First-principles data

We ran DD-PBE0 on HSE06 geometries on a C–vacancy defect pair (C_{Ge}–V_{Ge}) in Ge (at the measured lattice, charge -3, spin 1/2, about Cs symmetry, nucleus: Ge with 4 Ge at 2.44 to 2.48 Å, 3.55 Å from the atom with the most spin) and found that its Voronoi atomic spin population ρ is 0.035 electrons.
When the transition state for diffusion of B into the stepped Ir(211) surface (1.4 B atoms/nm², between its most stable site on the surface and that up to 2.15 Å deep) is calculated with rev-vdW-DF2 (remark: the saddle leads to a state with a displaced host atom), the wavenumber ν̃ of the lower of two localised B modes across the path in a static lattice is 366 cm^-1 and the higher frequency of the two B modes orthogonal to the reaction coordinate in a rigid host is 760 cm^-1.